First-principles data

formula; symmetry; system; method; remark; result
Pd2Al3; P-3m1, no. 164; C at a vacancy of Pd near Pd on Al's site, replacing one 2d Al atom; LAK + defect scattering theory; "not checked against measurements; less reliable, as a host atom has left its site"; isotropic average of the dilute-limit defect resistivity per at.% 43.9 μΩ cm per at.%
Al6Re; Cmcm, no. 63; N_i–V_Al complex, vacancy on the 8f Al site, in another hole beside the vacant site; r2SCAN + defect scattering theory; "not checked against measurements; only the initial slope, as a whole at.% may add far less"; "isotropic average of the dilute-limit defect resistivity per at.% 100 μΩ cm per at.%; dilute-limit defect resistivity per at.% for current along a 148 μΩ cm per at.%; b-axis residual resistivity per atomic percent in the dilute limit 78.1 μΩ cm per at.%; dilute-limit defect resistivity per at.% for current along c 74.8 μΩ cm per at.%"